Simulation summary

| Crystal | Symmetry | Method | Mean electron mass [m_e] |
|---|---|---|---|
| C₉H₁₅F₃O₃ | No. 173 | r²SCAN+rVV10 | 1.20 |